{"formula": "near-interface hydrogen interstitial in a-Al2O3/ML-MoS2", "case": "interface 2, 0.1 Å deep in monolayer MoS2, binds 1 O when in charge state +1 and 1 Al when in charge state -1", "xc": "HISS", "remark": "one site in one model; shallow levels aren't counted; includes a wider rearrangement of the stack; its depth differs with its charge", "stable charge across the gap of monolayer MoS2 [e]": 1}